Computed values

monoclinic ZrTi2SnS8 (Pm, monoclinic), 2D sheet, 1L nanosheet by LDA -> ionization energy 6.24 eV
Cd3GeS4 (R3m) by MACE-MPA-0 (machine-learned potential) -> bulk modulus 54 GPa
W6Mo (C2/m), neutral W vacancy (next to 2 Mo and 6 W), 28-atom cell by r²SCAN -> mean outward shift of the defect site's first shell of neighbours -0.022 Å, largest shift of a host atom 0.037 Å
tetragonal MoGeSi (I4mm, tetragonal), (100)-oriented surface, film thickness 11.5 Å by PBE -> work function 4.70 eV
hexagonal TiFe6Ge6 (P6/mmm, hexagonal), Si substitutional on Ge (Si_{Ge}) (site 1 of 3), 16.7% Si doping by LDA -> density of states within about 0.4 eV of the Fermi level 1.028 states/eV per atom, spin polarisation near the Fermi level -37.12 %, net spin moment of the cell 7.701 μB, largest spin moment on one atom 1.331 μB
tetragonal TiNiCu (I4mm, tetragonal), (110)-oriented surface, film thickness 6.6 Å by EAM (force field) -> surface energy 1.61 J/m2
monoclinic MgZnO2 (Cm, monoclinic), neutral Mg vacancy (V_{Mg}) (site 2 of 3), 36 atoms/cell by vdW-DF-C09 -> net spin moment of the cell 2 μB, largest spin moment on one atom 0.339 μB
tetragonal Li2Be2GeS (P4mm, tetragonal), neutral Be-on-Ge antisite (Be_{Ge}), 24 atoms/cell by PBE+D3(BJ) (remark: doubtful: the moment doesn't fit the electron count, so bands are partly filled on this k-mesh) -> theoretical gap between filled and empty levels 0.000 eV
orthorhombic ZrTi2N3 (Immm, orthorhombic), (010)-oriented surface, film thickness 8.7 Å by PBEsol -> work function 2.67 eV
Y2CO (R-3m), (10-10) surface, 5.0 Å film by PBE -> density of states within about 0.2 eV of the Fermi level 0.359 states/eV per atom
rutile-type molybdenum(IV) oxide, (001)-oriented surface, film thickness 6.7 Å by WC -> density of states within about 0.2 eV of the Fermi level 0.238 states/eV per atom
rutile-type rhodium(IV) oxide, (100)-oriented surface, film thickness 11.2 Å by LDA -> work function 6.72 eV
rhombohedral CdGa4As4S (R3m, rhombohedral), (11-20)-oriented surface, film thickness 4.0 Å by LDA (remark: doubtful: it includes the strain energy of another functional's geometry) -> surface energy 0.60 J/m2
cubic argentous oxide, (111)-oriented surface, film thickness 8.0 Å by LDA -> mean distance to the nearest neighbour 2.017 Å, distance between the film's outermost nuclei 6.636 Å, shortest distance between two atoms 1.990 Å
trigonal CdHgS2 (P3m1, trigonal), (11-20)-oriented surface, film thickness 4.2 Å by PBE -> electron affinity 4.07 eV
monoclinic ZrMoSe2Te2 (Pm, monoclinic), neutral Se-on-Te antisite (Se_{Te}) (3-fold site), 24-atom simulation cell, with respect to the elemental phases by r2SCAN+rVV10 -> formation energy -0.65 eV